DFT results

Calculations on a neutral Br vacancy (6-fold site) in tetragonal CsLiBr2 [P4/nmm, tetragonal] (simulation box of 32 atoms) with PBE yield a mean outward shift of the defect site's first shell of neighbours of -0.003 Å and a largest shift of a host atom of 0.024 Å.
Calculations on a neutral Ca vacancy in C15 CaAl2 [Fd-3m] (24-atom cell) with r2SCAN yield a mean outward shift of the defect site's first shell of neighbours of -0.015 Å and a largest shift of a host atom of 0.200 Å.
With PBE, we obtain for a neutral Pt vacancy in trigonal Pt2Al3 [P-3m1, trigonal] (simulation box of 30 atoms) a mean outward shift of the defect site's first shell of neighbours of -0.019 Å and a largest shift of a host atom of 0.092 Å.
With PBEsol, we obtain for a neutral Mo antisite on the Be site (site 2 of 2) in C14 Be2Mo [P6_3/mmc, hexagonal] (simulation box of 36 atoms) (remark: doubtful: the result may have an error that comes from the set-up or the analysis) a mean outward shift of the defect site's first shell of neighbours of 0.123 Å.